Calculated properties

[ωB97X-D3(BJ)] gaseous NiO, name: nickel monoxide: Ni-O distance = 1.613 Å
[ωB97X-D3(BJ)] gaseous Ni(dmamp)2, name: bis(1-dimethylamino-2-methyl-2-propoxo)nickel: Ni-O distance (center to ligand) = 1.840 Å, Ni-N distance (center to ligand) = 1.950 Å, N-Ni-N angle = 180 degrees, smallest N-Ni-O angle = 88 degrees, largest N-Ni-O angle = 92 degrees, O-Ni-O angle = 177 degrees